Pb3ZrTi2O9 [P4mm], uniaxial strain ε = +3% along [110] by GGA-PBE => electron effective mass 0.91 m_e